Computed values

formula	space group	case	theory	remark	result
the gas-phase protolysis Ni(acac)2 + HCl → Ni(acac)Cl + Hacac	-	Hacac: acetylacetone (enol), acac: acetylacetonate	PBE0-D3(BJ)//ωB97X-D3(BJ)	the same calculation in ωB97M-V missed its lab check on transition metals' reaction enthalpies; a ground state's spin is unsure	ΔH of reaction at 298 K 20.8 kJ mol⁻¹
anatase titanium(IV) oxide	I4$_{1}$/amd	Au replacing Ti (AuTi)	DFT-r2SCAN	the spin is unsure	number of unpaired electrons (q = +1) 0.0; number of unpaired electrons (q = 0) 1; number of unpaired electrons (q = -1) 0.0; number of unpaired electrons (q = -3) 0.0; local magnetic moment on the Au atom in charge state 0, within its PAW sphere 0.40 Bohr magnetons
m-hafnium dioxide	-	defect pair of Al replacing Hf and N replacing O (AlHf–NO), charge -1, spin 1/2, on the O site with 3 Hf at a mean 2.08 Å, about C1 symmetry, nucleus: Al with 5 O at 1.85 to 2.12 Å and 1 N at 1.99 Å, part of the defect, 1.99 Å from the atom with the most spin	DFT-HSE06	this charge is never the stable one; the isotropic part lacks core polarization	²⁷Al isotropic hyperfine coupling constant -34.5 MHz; ²⁷Al anisotropic hyperfine constant b (A∥ = a + 2b) 0.60 MHz
bare Mo(110) slab	-	full inhibitor layer of octylphosphonic acid (bound by OctPO3H2 → PC8H18O3* + ½ H2), 1.54 nm² cell, 5.9 molecules per nm²	r2SCAN+rVV10	-	largest opening diameter after removal of the most weakly bound molecule 0.3 angstrom; fractional coverage based on van der Waals radii 1; maximum pinhole diameter 0.0 angstrom; mean top-atom height of the adsorbed molecules above the surface 13.7 angstrom
the gas-phase dissociation GaH3(SMe2) → GaH3 + Me2S	-	-	B2GP-PLYP-D3(BJ)//ωB97X-D3(BJ)	not checked against measurements	dissociation energy at 0 K 0.77 eV
free-standing (100) slab of nonpolar orthorhombic (Pbcn) ZrO$_{2}$ with 6 cation layers	-	indexed on a 5.0 × 5.6 × 5.2 Å cell, with 1 H2O taken up on each face per 29 Å² cell	LDA on r2SCAN+rVV10 geometries	the same calculation in r2SCAN+rVV10 missed its lab check; the Pbcn crystal isn't quite a minimum	γ$_{surf}$ (mean of both faces, relative to the crystal and free H2O at 0 K) 0.8 J/m^2; binding energy per adsorbed H$_{2}$O relative to the pristine film (negative for favorable binding) -2.550 eV
aqueous cleavage of the Ti-N bond of Ti(OH)3-NHTi(OH)3 (a cluster model of the oxidised surface of a nitride of Ti) by two HF	-	3 further explicit waters, etchant at 1 mol/L, its parts already together, a path on which the metal first binds the new group	PBE0-D3(BJ)/SMD//B3LYP-D4	this method missed its lab check; the change with temperature is unreliable; rough, as its top isn't a saddle; the metal has fewer neighbors than in many solids, so may react far more easily than its film; the metal may hold too few waters; ωB97M-V's barriers on metals are below measured ones; forms with a further bridge, which can be much lower, were left out	log10 of the Eyring rate constant per bond (s⁻¹) at 80 °C and 1 M preassociated etchant 7.1
gas-phase dissociative electron attachment e⁻ + BMeCl2 → BCl2 + CH3⁻	-	-	ωB97M-V//ωB97X-D3(BJ)	not checked against measurements	thermochemical threshold at 0 K 4.56 eV
the aqueous half-reaction [Ru(OH)3(H2O)3]⁺ + e⁻ ⇌ [Ru(OH)3(H2O)3]	-	-	ωB97M-V/SMD//B3LYP-D4 with 12 explicit outer waters	the method's mean absolute error on like measurements is 0.19 V	standard reduction potential on the SHE scale 0.65 V
gas-phase dissociative ionization e⁻ + SiMeBr → SiMe⁺ + Br + 2 e⁻	-	-	CCSD(T)//ωB97X-D3(BJ)	not checked against measurements	thermochemical threshold at 0 K 10.82 eV
post-reaction complex for the gas-phase ligand metathesis AlF$_{3}$ + Al(CH$_{3}$)$_{3}$ → Al(CH$_{3}$)F$_{2}$ + Al(CH$_{3}$)$_{2}$F	-	singlet	ωB97X-D3(BJ)	-	scissile Al–F bond distance 1.81 angstrom; MBO of the Al–F bond that breaks in the reaction 0.61; scissile Al–C bond distance 4.15 angstrom; MBO of the Al–C bond that breaks in the reaction 0.00; distance between the Al and C atoms that become bonded in the reaction 1.92 angstrom; Al-C Mayer bond order (bond formed by the reaction) 1.15
polar orthorhombic (Pca21) ZrO2 with Lu on 3.12% of the cation sites and Ta on 3.12% of the cation sites	-	stress-free, one quasi-random Zr30LuTaO64 cell, uniform polarization reversal with the polar and spacer layers swapping roles	DFT-PBEsol	not checked against measurements; another path to the same state is lower	energy barrier for polarization reversal 101.9 meV per formula unit
dissociation of adsorbed PH into adsorbed H and P on the Ru/Si-terminated (110) surface of CsCl-type RuSi	-	-	optB88-vdW//rev-vdW-DF2	the same calculation in rev-vdW-DF2 missed its lab check	activation energy from the adsorbed reactant 0.02 eV
electron-impact cracking of MoF$_{2}$Cl$_{3}$ gas to MoFCl$_{3}$⁺ + F + 2e⁻	-	-	CCSD(T)//ωB97X-D3(BJ)	not checked against measurements; some of this molecule's thresholds have a large triples correction	thermochemical threshold at 0 K 12.48 eV
isolated neutral S–W atom pair	-	lowest electronic state found, classical scattering by the repulsive part of the potential, by centre-of-mass energy	scalar-relativistic ωB97M-V	not checked against measurements	σ$_{m}$ at 100 eV 4.04 Å²; σ$_{m}$ at 300 eV 2.51 Å²; σ$_{m}$ at 1000 eV 1.33 Å²; σ$_{m}$ at 3000 eV 0.683 Å²
amorphous InGaZnO4 (cooled at 270 K/ps)	-	O atom (neighbours Ga at 1.84 Å (which has 4 O), Ga at 1.86 Å (4 O), Zn at 2.06 Å (4 O); 3.56 Å from the defect) at an O vacancy holding one H (charge -1; as H on metal; the missing O was bonded to 2 In, 1 Ga and 1 Zn; nearest metals Ga at 1.8 Å, Zn at 1.9 Å, In at 2.3 Å, In at 3.5 Å and In at 3.6 Å)	DFT-r2SCAN	not checked against measurements; a learned potential made the glass; metals trap two of the electrons, and in HSE06 such forms are almost never as stable as charge +1; includes a lasting rearrangement of the glass; without the cell's charged background, about 0.2 eV higher per unit of positive charge; with the core hole its sign may differ	initial-state O 1s core-level shift (CLS) from the mean O binding energy in the defect-free film -0.19 eV; initial-state O 1s core-level binding energy shift relative to the same atom in the defect-free structure -0.47 eV
gas-phase reaction ZnHMe → ZnH + Me	-	-	a collision-limit estimate on ωB97M(2)//PBE0-D3(BJ)	not checked against measurements	upper limit of log10 k∞ (k∞ in s⁻¹) at 200 °C -17.2; upper limit of log10 k∞ (k∞ in s⁻¹) at 300 °C -11.1; upper limit of log10 k∞ (k∞ in s⁻¹) at 400 °C -6.9
V_O near the interface of SiO$_{2}$ on Si$_{0.75}$Ge$_{0.25}$(001), Si$_{0.75}$Ge$_{0.25}$ lattice-matched in plane to Si	-	0.7 Å into the amorphous SiO2 from interface 2, at a site bonded to 2 Si	TASK	one site in one model; one charge is only metastable; the same calculation in HSE06 missed its lab check	Fermi level position above the Si$_{0.75}$Ge$_{0.25}$ VBM where the stable charge state changes between +2 and +1 -0.59 eV; Fermi level position above the Si$_{0.75}$Ge$_{0.25}$ VBM where the stable charge state changes between +2 and 0 -1.47 eV; Fermi level position above the Si$_{0.75}$Ge$_{0.25}$ VBM where the stable charge state changes between +1 and 0 -2.35 eV
bare W(110) versus amorphous Si3N4 with 4.3 NH2 and 4.3 NH per nm²	-	initial uptake of MoCl5 after the inhibitor CF3COOH (100 Pa; a full layer wherever it stays), precursor at 10 Pa	transition-state theory on optB88-vdW//r2SCAN+rVV10 (no better than guessing on published processes)	r2SCAN+rVV10 missed its lab check on sticking probabilities; first steps on ideal surfaces, not a film's selectivity; one patch of a glass that a learned potential made; the limits are for a further step that takes 1 s or no time; the slab has a lower form; this approach missed its lab check on selectivity; uptake on Si3N4 is rough; uptake on W(110) is rough	lower bound on log10 of the ratio of uptake rates, W(110) to Si$_{3}$N$_{4}$, at 250 °C 17.6; lower bound on log10 of the ratio of uptake rates, W(110) to Si$_{3}$N$_{4}$, at 400 °C 11.3; upper limit of log10 of the uptake rate on W(110) over that on Si$_{3}$N$_{4}$ at 250 °C 19.0; upper limit of log10 of the uptake rate on W(110) over that on Si$_{3}$N$_{4}$ at 400 °C 16.3
Si substituting for Ru at the Σ3 (112)[1-10] symmetric tilt grain boundary in CsCl-type RuAl	-	1.15 solute atoms per nm²	DFT-r2SCAN	not checked against measurements	segregation energy at the most favourable site relative to the corresponding bulk RuAl site, negative if bound -0.85 eV
trisilylamine adsorbed on amorphous Al2O3 with 7.2 OH per nm²	-	coverage 0.90 per nm², intact	RPBE-D3//r2SCAN+rVV10	not checked against measurements; one small patch, and a learned potential made the glass; the surface is metastable, as it has a lower form	adsorption energy, negative when adsorption is favourable -0.76 eV
wurtzite zinc monoxide	P6$_{3}$mc	defect pair of Sn replacing Zn and an O vacancy (SnZn–VO), charge +2, atom: O with 3 Zn at 2.03 to 2.04 Å and 1 Sn at 2.06 Å, 2.1 Å from the defect	r2SCAN ΔSCF	such values missed their lab check	O 1s binding energy shift with respect to the pristine bulk 1.16 eV; initial-state contribution to the O 1s core-level shift relative to the perfect crystal 1.34 eV; ΔE$_{B}$(O 1s) due to final-state effects (vs. the pristine host) -0.18 eV
cubic aluminium antimonide	-	Ta replacing Al (TaAl), with the pure elements as reservoirs	r2SCAN+rVV10 with HSE06 band edges	not checked against measurements	defect formation energy with E$_{F}$ halfway between the VBM and CBM 2.94 eV; equilibrium charge state for a mid-gap Fermi level 0.00 e
reaction 2 TaCl5(g) + 11 Al(CH3)3(g) → Ta2Al(s) + 10 Al(CH3)2Cl(g) + 13 CH3(g)	-	-	ωB97M(2) with measured sublimation enthalpies and rev-vdW-DF2's formation energy of the solid	the same calculation in ωB97M-V missed its lab check	reaction enthalpy at 298 K 17.26 eV